Calculated properties

| formula | symmetry | case | method | result |
|---|---|---|---|---|
| orthorhombic Ba8Zr3Ta4O24 | Cmmm | - | r2SCAN | mass density 7.16 g cm⁻³; formation energy ΔEcp relative to the most competing phases 17 meV per atom; cohesion energy 6.83 eV/atom |
| Li3Ca3Y3Mg17Zn3H | R3m | no spin | r2SCAN | mass density 2.48 g cm⁻³; cohesion energy 2.11 eV/atom; electronic DOS g(EF) 0.496 per eV per atom |